According to r2SCAN with HSE06's shift, amorphous Sn71Hf29 oxide (remark: a learned potential made the glass) has a n(633 nm) of 2.061.

According to r2SCAN with HSE06's shift, a-In0.51Ge0.22Si0.14Zn0.13Ox (remark: a learned potential made the glass) has a n(633 nm) of 1.926.

According to r2SCAN with HSE06's shift, amorphous In55Zn29Hf8Sn8 oxide (remark: a learned potential made the glass) has a n(633 nm) of 2.099.

According to r2SCAN with HSE06's shift, amorphous In54Ga25Sn21 oxide (remark: a learned potential made the glass) has a n(633 nm) of 2.072.

According to r2SCAN with HSE06's shift, a-In0.49Sn0.34Si0.12Hf0.05Ox (remark: a learned potential made the glass) has a n(633 nm) of 2.002.

At the r2SCAN with HSE06's shift level, a-Ga0.35Al0.27Si0.2Sn0.18Ox (remark: a learned potential made the glass) shows a n(633 nm) of 1.783.

At the r2SCAN with HSE06's shift level, a-In0.7Zn0.13Ge0.11Al0.06Ox (remark: a learned potential made the glass) shows a n(633 nm) of 2.061.

According to r2SCAN with HSE06's shift, amorphous In50Sn29Al21 oxide (remark: a learned potential made the glass) has a n(633 nm) of 2.019.

At the r2SCAN with HSE06's shift level, amorphous tin gallium indium oxide (Sn0.65Ga0.29In0.06O1.825) (remark: a learned potential made the glass) shows a n(633 nm) of 2.054.

According to r2SCAN with HSE06's shift, a-Zn0.7In0.22Ge0.08Ox (remark: a learned potential made the glass) has a n(633 nm) of 2.069.

At the r2SCAN with HSE06's shift level, amorphous Zn65Mg22Ga13 oxide (remark: a learned potential made the glass) shows a n(633 nm) of 1.945.

At the r2SCAN with HSE06's shift level, a-Si0.593C0.308N0.099:H (9 at.% H, density 2.366 g/cm³) (remark: a learned potential made the glass; this method failed a lab check: refractive index) shows a n(633 nm) of 2.952.

At the r2SCAN with HSE06's shift level, a-InMgOx (In:Mg = 94:6) (remark: a learned potential made the glass) shows a n(633 nm) of 2.129.

According to r2SCAN with HSE06's shift, a-In0.53Ga0.2Zn0.18Sn0.09Ox (remark: a learned potential made the glass) has a n(633 nm) of 2.081.

According to r2SCAN with HSE06's shift, amorphous silicon-carbon-nitrogen (37 at.% Si, 40 at.% C and 23 at.% N, density 2.770 g/cm³) (remark: a learned potential made the glass; this method failed a lab check: refractive index) has a n(633 nm) of 2.604.

At the r2SCAN with HSE06's shift level, a-Zn0.67Ge0.25In0.08Ox (remark: a learned potential made the glass) shows a n(633 nm) of 1.926.

According to r2SCAN with HSE06's shift, amorphous Sn55In22Al13Zn10 oxide (remark: a learned potential made the glass) has a n(633 nm) of 2.044.

At the r2SCAN with HSE06's shift level, amorphous zinc indium gallium oxide (Zn0.35In0.33Ga0.32O1.325) (remark: a learned potential made the glass) shows a n(633 nm) of 2.041.

According to r2SCAN with HSE06's shift, a-B–C–N (51 at.% B, 14 at.% C and 35 at.% N, density 2.341 g/cm³) (remark: a learned potential made the glass; this method failed a lab check: refractive index) has a n(633 nm) of 2.378.

At the r2SCAN with HSE06's shift level, amorphous silicon-carbon-nitrogen (63 at.% Si, 29 at.% C and 8 at.% N, density 2.668 g/cm³) (remark: a learned potential made the glass; this method failed a lab check: refractive index) shows a n(633 nm) of 3.345.

According to r2SCAN with HSE06's shift, amorphous Al61Si34Ti5 oxide (remark: a learned potential made the glass) has a n(633 nm) of 1.640.

According to r2SCAN with HSE06's shift, amorphous silicon-carbon (87 at.% Si and 13 at.% C, density 2.475 g/cm³) (remark: a learned potential made the glass; this method failed a lab check: refractive index) has a n(633 nm) of 4.090.

According to r2SCAN with HSE06's shift, amorphous Sn62Si22Mg16 oxide (remark: a learned potential made the glass) has a n(633 nm) of 1.902.

According to r2SCAN with HSE06's shift, a-Sn0.57Zn0.24In0.11Hf0.08Ox (remark: a learned potential made the glass) has a n(633 nm) of 2.061.

According to r2SCAN with HSE06's shift, amorphous indium zinc tin oxide (In0.44Zn0.41Sn0.15O1.37) (remark: a learned potential made the glass) has a n(633 nm) of 2.119.

According to r2SCAN with HSE06's shift, amorphous tin indium oxide (Sn0.53In0.47O1.765) (remark: a learned potential made the glass) has a n(633 nm) of 2.108.

According to r2SCAN with HSE06's shift, amorphous Sn44Al34In22 oxide (remark: a learned potential made the glass) has a n(633 nm) of 1.947.

According to r2SCAN with HSE06's shift, amorphous zinc indium oxide (Zn0.69In0.31O1.155) (remark: a learned potential made the glass) has a n(633 nm) of 2.168.

According to r2SCAN with HSE06's shift, amorphous In90Mg10 oxide (remark: a learned potential made the glass) has a n(633 nm) of 2.108.

According to r2SCAN with HSE06's shift, amorphous Zn59In26Sn9Ga6 oxide (remark: a learned potential made the glass) has a n(633 nm) of 2.120.

At the r2SCAN with HSE06's shift level, amorphous Si88La12 oxide (remark: a learned potential made the glass) shows a n(633 nm) of 1.551.

At the r2SCAN with HSE06's shift level, amorphous In60Sn40 oxide (remark: a learned potential made the glass) shows a n(633 nm) of 2.118.